Simulation summary

Formula & Space group & System & Functional & Remark & Result \\
\hline
Ga$_6$P$_5$Sb & Cm & Pb substitutional on Ga (PbGa) (site 1 of 4), 1 in 18 & TM & doubtful: it includes the strain energy of another functional's geometry & substitution energy 1.66 eV \\
Mg$_3$Ag$_3$Zn$_2$(0 1 0) slab & Immm & 11.2 Å film & r2SCAN meta-GGA & - & mean distance to the nearest neighbour 2.762 Å; distance between the film's outermost nuclei 9.379 Å; shortest distance between two atoms 2.682 Å \\
K$_2$BiSbS$_2$Se$_2$ & Cm & - & TM & doubtful: it includes the strain energy of another functional's geometry & energy of formation -0.81 eV per atom \\
CuSbTe & Pnma & Mn substitutional on Cu (MnCu), 1 in 8 & rVV10+U & doubtful: the moment doesn't fit the electron count, so bands are partly filled on this k-mesh & net spin moment of the cell 4.922 μB; largest spin moment on one atom 4.608 μB \\
LiYS$_2$ & I4$_1$/amd & neutral Li antisite on the Y site (LiY), 32-atom cell & r2SCAN+D3(BJ) & doubtful: the moment doesn't fit the electron count, so bands are partly filled on this k-mesh & net spin moment of the cell 1.557 μB; largest spin moment on one atom 0.133 μB \\
Sr$_2$SiO$_4$ (strontium orthosilicate) & Fddd & - & MACE-MPA-0 (machine-learned potential) & - & volume 15.7 Å³ per atom \\
Ti2V2C3N & R-3m & - & r2SCAN meta-GGA & - & density of states within about 0.4 eV of the Fermi level 0.433 states/eV per atom \\
ZrV$_2$Te$_6$ & C2/m & two-dimensional (2D) nanosheet, 2 layers & r2SCAN+D3(BJ) & - & cleavage energy 0.41 J/m² \\
ordered TiTa$_{2.5}$Nb$_{0.5}$ & I4/mmm & neutral Ta monovacancy (VTa) (next to 8 Ta), 32-atom cell & r2SCAN+SOC & - & density of states within about 0.4 eV of the Fermi level 1.354 states/eV per atom \\
Cr$_2$Ga$_2$Se$_5$S & Cm & - & rev-vdW-DF2 & - & volume 21.8 Å³ per atom \\
AgZnGa & P3m1 & Al substitutional on Ga (AlGa), 1 in 9 & HSE06 hybrid DFT & doubtful & density of states within about 0.4 eV of the Fermi level 0.311 states/eV per atom \\
Cs$_3$InBr$_4$ & I4/mmm & - & DFT (PBEsol) & - & hole mass (harmonic mean over directions) 0.605 m_e; shear modulus (Hill average) 5.71 GPa; Young's modulus (Hill average) 15.09 GPa; elastic constant C11 32.95 GPa; elastic constant C12 4.36 GPa; elastic constant C13 5.03 GPa \\
In$_2$Ga$_2$S$_5$Se(1 0 0) slab & C2 & 4.6 Å film & HSE06 hybrid DFT & - & ionization potential 6.56 eV \\
RbUO3 & Pm-3m & K substituting for Rb, 1 in 7 & HSE06 hybrid DFT & - & computed gap between filled and empty levels 3.401 eV; net spin moment of the cell 7 μB; largest spin moment on one atom 0.878 μB \\
FeCo$_2$Ni(11$\bar{2}$0) slab & R3m & 7.4 Å film & EAM (force field) & - & surface energy 2.09 J/m² \\
Nb4V2C3 & P31m & - & DFT (PBEsol) & - & lowest optical phonon at the zone centre (negative if imaginary) 166.5 cm⁻¹ \\